DFT results

## Li₂MnO₂ (Immm, No. 71)
rSCAN results
remark: not the ground state; doubtful: the run may have ended in a false, metastable or unconverged electronic or spin state
magnetic moment: 0.60 μB per atom

## Mn₃SnN (R-3m, No. 166)
hybrid DFT (HSE06) results
magnetic moment: 0.00 μB per atom
experimental value: Mn3SnN (perovskite, Pm-3m): saturation moment per atom = 0.396 μB (ferromagnetic, per Mn atom)